## monoclinic Hf5TiMo2N8 (space group P2/m, no. 10)
GGA-PBEsol results
volume: 11 Å³ per atom

## MgCdZn4P4 (space group C2/m)
PET-OMat-S (machine-learned potential) results
volume: 18 Å³ per atom

## orthorhombic Ti5NbTa2C6 (space group Amm2, no. 38)
PET-OMAD-S (machine-learned potential) results
volume: 12 Å³ per atom

## CoCrP2 (space group Pmc21)
r²SCAN results
volume: 12 Å³ per atom